Calculated properties

## Mg1 Ti2 W1 in No. 123
r2SCAN results
interband imaginary permittivity ε″ at 3 eV: 18
interband imaginary permittivity ε″ at 5 eV: 11

## Ba2 H6 Ni1 O6 in No. 14
r2SCAN+U results
electron effective mass m_n* (density of states): 7.4 m₀
effective density of states for electrons at T = 300 K: 5e+20 cm⁻³
energy separation to the next conduction band of the same spin: 0.19 eV
hole effective mass: 15 m₀
density-of-states mass m_d* for holes: 12 m₀
valence band effective density of states N_v at 300 K: 1.1e+21 cm⁻³

## Al1 Y1 Zr2 in No. 63
r2SCAN results
V/N: 24.6 Å3/atom

## Ga2 Mg1 Pd3 in No. 164
r2SCAN results
bulk modulus K: 139 GPa

## Ag1 Ba1 Ca2 F8 in No. 2
r2SCAN results
total magnetic moment per atom: 0.08 μ_B/atom

## Ga5 Mg1 O8 in No. 216
r2SCAN results
luminous transmittance of a 10 nm thick film: 91 %
interband ε_2 averaged over 800–2500 nm: 0.89

## lanthanum ultraphosphate (LaP₅O₁₄) in No. 1
r2SCAN results
distance between the nearest phosphorus and oxygen atoms: 1.46 Å
distance between the nearest lanthanum and oxygen atoms: 2.42 Å

## Cs1 N4 Re1 Th1 in No. 11
r2SCAN + SOC results
hole-band spin splitting: 0.00 meV
valence-band spin-splitting constant: 0.00 eV Å
spin-orbit-induced spin splitting in the conduction band: 0.00 meV
conduction band spin splitting parameter α_c: 0.00 eV Å